Calculated properties

Task: estimate the r2SCAN result for an O atom (of a hydroxyl; neighbours Ga at 1.91 Å (which has 4 O), Ga at 2.05 Å (6 O), Ga at 2.30 Å (6 O); H at 0.976 Å; 0.98 Å from the defect) at interstitial H (charge +1; as a hydroxyl; nearest metals Ga at 2.3 Å, Ga at 2.4 Å, Ga at 2.7 Å, Ga at 2.7 Å and Ga at 3.0 Å) in Ga2O3 with an amorphous structure (remark: not checked against measurements; a learned potential made the glass; without the cell's charged background, about 0.2 eV higher per unit of positive charge; with the core hole its sign may differ).
Answer: initial-state O 1s binding-energy shift (relative to its element's mean in the defect-free film) 1.14 eV and initial-state O 1s binding-energy shift (relative to the same atom without the defect) 1.76 eV

Q: What does r2SCAN give for an O atom (bonded to 2 In and 1 Ga; 3.27 Å from the defect) at an O vacancy (charge 0; the missing O was bonded to 2 In and 1 Ga; nearest metals In at 1.7 Å, In at 1.9 Å, Ga at 2.0 Å, In at 3.6 Å and In at 3.8 Å) in amorphous InGaO_x (In/Ga = 2/1) (remark: not checked against measurements; a learned potential made the glass; with the core hole its sign may differ)?
A: The initial-state O 1s binding-energy shift (relative to its element's mean in the defect-free film) is -0.23 eV and the initial-state O 1s binding-energy shift (relative to the same atom without the defect) is 0.06 eV.

Task: estimate the r2SCAN result for an O atom (neighbours In at 2.03 Å (which has 4 O), Ga at 2.12 Å (4 O), In at 2.15 Å (6 O), In at 2.28 Å (5 O); 2.33 Å from the defect) at an O vacancy holding one H (charge +1; as H on metal; the missing O was bonded to 1 In, 1 Ga and 1 Zn; nearest metals Ga at 1.8 Å, Zn at 1.9 Å, In at 2.3 Å, Ga at 3.2 Å and Ga at 3.5 Å) in amorphous In-Ga-Zn oxide (In:Ga:Zn = 3:2:1) (remark: not checked against measurements; a learned potential made the glass; without the cell's charged background, about 0.2 eV higher per unit of positive charge; with the core hole its sign may differ).
Answer: initial-state O 1s binding-energy shift (relative to its element's mean in the defect-free film) 0.74 eV and initial-state O 1s binding-energy shift (relative to the same atom without the defect) 1.07 eV

Task: estimate the r2SCAN result for an O atom (bonded to 4 Zn; 2.87 Å from the defect) at interstitial H (charge -1; as H on metal; nearest metals Zn at 1.7 Å, Zn at 1.8 Å, Zn at 2.2 Å, Zn at 2.7 Å and Zn at 2.7 Å) in amorphous InZnO_x (In/Zn = 1/5) (remark: not checked against measurements; a learned potential made the glass; usually not the lowest form at this charge; without the cell's charged background, about 0.2 eV higher per unit of positive charge; with the core hole its sign may differ).
Answer: initial-state O 1s binding-energy shift (relative to its element's mean in the defect-free film) -0.28 eV and initial-state O 1s binding-energy shift (relative to the same atom without the defect) -0.31 eV